Simulation summary

Compound	Space group	System	Functional	Remark	Lowest ω_opt(Γ) (< 0 if imaginary) [cm-1]
PtSr2H4	I4/mmm	ε_biax = +1% in the (001) plane	SevenNet-l3i5 (machine-learned potential)	-	60.95
GaMn2AgSe4	I-42m	-	GGA-PBEsol	not the ground state	35.85